crystal	space group	case	theory	remark	result
BaAuAl6	P4/mmm	neutral Al vacancy (9-fold site), 32-atom cell, from the pure elements	GGA-PBEsol	-	defect formation energy 1.54 eV
Ni3Ir	P4/mmm, No. 123	-	r²SCAN+rVV10	-	magnetic moment per atom 0.74 μB/atom
ZnAuAgPd2	Cmcm, No. 63	-	HSEsol	-	calculated VBM–CBM gap 0.00 eV
Heusler AlRu2Nb	-	Bi replacing Al, 1 out of 8	TM	doubtful: it includes the strain energy of another functional's geometry	energy of substitution 3.46 eV